Computed values

Compound & System & Functional & Remark & Result \\
\hline
diffusion of the Al vacancy along the Σ5 (310)[001] symmetric tilt grain boundary in CsCl-type RuAl & - & r2SCAN & not checked against measurements; not relaxed in its magnetic state & migration barrier along the easiest direction, referenced to bulk -2.16 eV; migration barrier in the easiest direction minus the bulk's, plus the segregation energy -3.30 eV \\
diffusion of the Sc self-interstitial along the Σ11 (113)[1-10] symmetric tilt grain boundary in L12 Al3Sc & - & RPBE & not checked against measurements; a path might leave an antisite behind; may depend on the cell's width; the defect's lowest form includes an antisite, and might come apart & migration barrier along the easiest direction, referenced to bulk 0.64 eV; migration barrier in the easiest direction minus the bulk's, plus the segregation energy -1.25 eV \\
diffusion of the Al self-interstitial along the coincidence interface of Al-terminated θ-CuAl2(001) with two sheets of graphene & matched at 3:20 surface cells, rotated by 15°, graphene strained by 3.5% and -0.4% & rev-vdW-DF2 & the same calculation in r2SCAN missed its lab check; an idealized interface; the defect's lowest form includes an antisite, and might come apart & migration barrier along the easiest direction, referenced to bulk -0.46 eV; migration barrier in the easiest direction minus the bulk's, plus the segregation energy -0.88 eV \\
diffusion of the Al interstitial or interstitialcy along the Σ5 (001) twist grain boundary in diamond-cubic Si & defect charge state +1 & DD-PBE0 & not checked against measurements; no finite-size charge correction; not relaxed in its magnetic state & migration barrier along the easiest direction, referenced to bulk 0.27 eV \\
diffusion of the Co self-interstitial along the Σ3 (112)[1-10] symmetric tilt grain boundary in fluorite CoSi2 & - & r2SCAN & not checked against measurements; a path might leave an antisite behind; not relaxed in its magnetic state & migration barrier along the easiest direction, referenced to bulk -0.86 eV; migration barrier in the easiest direction minus the bulk's, plus the segregation energy -1.13 eV \\
diffusion of the Al self-interstitial along the Σ5 (310)[001] symmetric tilt grain boundary in θ-CuAl2 & - & r2SCAN & not checked against measurements; may depend on the cell's width; the defect's lowest form includes an antisite, and might come apart & migration barrier along the easiest direction, referenced to bulk 0.22 eV; migration barrier in the easiest direction minus the bulk's, plus the segregation energy -0.84 eV \\
diffusion of the Si self-interstitial along the coincidence interface of Si-terminated CoSi2(111) with N-terminated WC-type TaN(0001) & 7:12 lattice match, 10.9° rotation, strains of -2.2% and -2.2% in TaN & RPBE & the same calculation in r2SCAN missed its lab check; an idealized interface; a path might leave an antisite behind; the defect's lowest form includes an antisite, and might come apart; a lower structure may exist; the clean interface may be only metastable & migration barrier along the easiest direction, referenced to bulk -0.34 eV; migration barrier in the easiest direction minus the bulk's, plus the segregation energy -2.48 eV \\
diffusion of the Co vacancy along the coincidence interface of B20 CoSi(001) with TiN(001) & 4:9 lattice match, 0° rotation, strains of -2.4% and -2.4% in TiN & PBEsol & the same calculation in r2SCAN missed its lab check; an idealized interface; not relaxed in its magnetic state; the saddle's electronic state is unsure; the interface was relaxed in a higher electronic state & migration barrier along the easiest direction, referenced to bulk -1.42 eV; migration barrier in the easiest direction minus the bulk's, plus the segregation energy -1.50 eV \\
diffusion of the Co vacancy along the coincidence interface of B20 CoSi(001) with two sheets of graphene & graphene strained by 0.8% and -3% to fit a 4:15 surface-cell match at 15° rotation & r²SCAN+rVV10 & the same calculation in r2SCAN missed its lab check; an idealized interface; the host has moments that may be an artifact; not relaxed in its magnetic state; the saddle's electronic state is unsure; the interface was relaxed in a higher electronic state & migration barrier along the easiest direction, referenced to bulk -1.09 eV; migration barrier in the easiest direction minus the bulk's, plus the segregation energy -1.45 eV \\
diffusion of the Co vacancy along the coincidence interface of B20 CoSi(001) with Ta-terminated WC-type TaN(0001) & 8:21 lattice match, 0° rotation, strains of -0.5% and -1.5% in TaN & PBEsol & the same calculation in r2SCAN missed its lab check; an idealized interface; not relaxed in its magnetic state; the saddle's electronic state is unsure; the interface was relaxed in a higher electronic state & migration barrier along the easiest direction, referenced to bulk -0.28 eV; migration barrier in the easiest direction minus the bulk's, plus the segregation energy -0.73 eV \\
diffusion of the Al_i defect along the Σ = 5 (310)[001] symmetric tilt CSL boundary in NiAl of the CsCl structure type & - & r2SCAN & not checked against measurements; a path might leave an antisite behind; may depend on the cell's width; the defect's lowest form includes an antisite, and might come apart & migration barrier along the easiest direction, referenced to bulk 0.82 eV; migration barrier in the easiest direction minus the bulk's, plus the segregation energy -3.71 eV \\
diffusion of the Ni self-interstitial along the Σ3 (111)[1-10] symmetric tilt grain boundary in fluorite NiSi2 & - & RPBE & not checked against measurements; a path might leave an antisite behind & migration barrier along the easiest direction, referenced to bulk -0.80 eV; migration barrier in the easiest direction minus the bulk's, plus the segregation energy -2.18 eV \\